Simulation summary

Formula, Space group, System, expt., Functional, Formation enthalpy [eV atom⁻¹]
Cs2BiReO6, Cm, -, -, r²SCAN, -1.66
RbIO3, Cc, -, -, r²SCAN, -0.95
BeY2Ge2, "P4/mbm, No. 127", -, -, r²SCAN, -0.63
Rh2LaGe7, "Cmmm, No. 65", -, -, r²SCAN, -0.38
ScBe12, I4/mmm, -, -, r²SCAN, -0.13
RuSbAs, P21/c, -, -, r²SCAN, -0.35
AgCuO2, C2/m, -, -, PBEsol, -0.37
FeSc3C4, "Immm, No. 71", -, -, r²SCAN, -0.50
LaLiF4, "I-4, No. 82", -, -, r²SCAN, -3.87
ZrBrCl2, "Cmcm, No. 63", -, -, r2SCAN+D4, -1.94
IrBeSi, F-43m, -, -, r²SCAN, -0.42
MgSr3Ge2O8, "P21/c, No. 14", -, -, r²SCAN, -2.69
CsInC2O6, "C2/c, No. 15", -, -, r²SCAN, -1.71
Ta2CN, "R-3m, No. 166", -, -, r²SCAN, -0.90
TaBa2TlO6, "R-3, No. 148", -, -, r²SCAN, -2.68
alpha-HC(NH2)2SnI3, "Amm2, No. 38", -, -, r2SCAN+rVV10, -0.37
Zn4BaAs2, "Cmmm, No. 65", spin polarisation off, -, r²SCAN, -0.46
ScNbO2F4, Amm2, -, -, r2SCAN+rVV10, -3.62
NaBO2, "R-3c, No. 167", -, formation enthalpy = -977 kJ/mol (298 K), PBEsol, -2.29
Ni2LaSi, "R-3m, No. 166", -, -, r²SCAN, -0.66
Zr2NH2, P-3m1, -, -, r2SCAN+rVV10, -1.21
MgRh6P4, P-6m2, -, -, r²SCAN, -0.81
Lu2IrPd, Fm-3m, -, -, PBEsol, -0.94
Ni3BiS2, "I4/mmm, No. 139", -, -, r²SCAN, -0.20
Rh2BaP2, "I4/mmm, No. 139", -, -, r²SCAN, -1.10
ZnCdPt2, "Pmmm, No. 47", -, -, r²SCAN, -0.49
BaLi2SiTe4, "I-42m, No. 121", -, -, r²SCAN, -1.06
Ir2SrAs2, "P3221, No. 154", -, -, r²SCAN, -0.72
Ir2BaGe2, "I4/mmm, No. 139", -, -, PBEsol, -0.62
AlICl6, "P21, No. 4", -, -, r2SCAN+D4, -1.07
YNaO2, "P63/mmc, No. 194", -, -, r²SCAN, -3.02
CsKHfO3, Cc, -, -, r²SCAN, -2.69